According to optB86b-vdW, a parallel bilayer of InSe midway between AbbA BccB and AbbA CaaC stacking (at +4% biaxial strain, sites lettered from the bottom, anions in capitals) (remark: not checked against measurements; sensitive to the choice of valence shells) has an energy relative to AbbA BccB stacking of 26.92 meV per unit cell and an interlayer spacing between the facing atomic planes of 3.076 Å.
At the LDA level, a parallel bilayer of GaSe in AbbA AbbA stacking (sites labeled bottom to top, uppercase for anions and lowercase for cations) (remark: not checked against measurements) shows an energy relative to AbbA BccB stacking of 58.01 meV per unit cell and an interlayer spacing between the facing atomic planes of 3.832 Å.
At the LDA level, a bilayer of GaSe-type In2SSe (Se-In-In-S from the bottom) on InSe in AbbA AbbA stacking (stacking sequence read from the bottom up, capital letters denote anions, lattice-matched by strain) (remark: not checked against measurements) shows an energy relative to AbbA BccB stacking of 77.24 meV per unit cell, an interlayer spacing between the facing atomic planes of 3.692 Å and an electrostatic potential step (vacuum above minus below) of -200.8 mV.